Computed values

Calculations on In3Ga2P2Sb3 in C2, no. 5 (-1.6% biaxial strain in the (010) plane) with r2SCAN yield a longest distance from Sb to its first shell of neighbours of 2.815 Å and a strain normal to the (010) plane of 1.551 %.
Calculations on Sr2K2NiO2Se2 in I4/mmm, no. 139 with PBEsol+SOC yield a net magnetic moment of 0.13 μB per atom.